Computed values

With LDA, we obtain for TbScO3 [Pnma] an enthalpy of formation of -3.9 eV per atom.
With optB86b-vdW, we obtain for tetradymite-type Sb<sub>2</sub>Te<sub>2</sub>Se an enthalpy of formation of -0.2 eV per atom.